When the initial uptake of MoOCl4 with no inhibitor on bare Mo(110) versus 4H-SiC(0001), with one H on each top Si atom (precursor at 10 Pa) is calculated with transition-state theory on rev-vdW-DF2//r²SCAN+rVV10 (no better than guessing on published processes) (remark: this method missed its lab check on sticking probabilities; first steps on ideal surfaces, not a film's selectivity; the limits are for a further step that takes 1 s or no time; this approach missed its lab check on selectivity; uptake on Mo(110) may be too high), the lower limit of log10 of the uptake rate on Mo(110) over that on H-terminated SiC (400 °C) is 14.0, the lower limit of log10 of the uptake rate on Mo(110) over that on H-terminated SiC (550 °C) is 12.3, the upper limit of log10 of the uptake rate on Mo(110) over that on H-terminated SiC (400 °C) is 16.0 and the upper limit of log10 of the uptake rate on Mo(110) over that on H-terminated SiC (550 °C) is 16.2.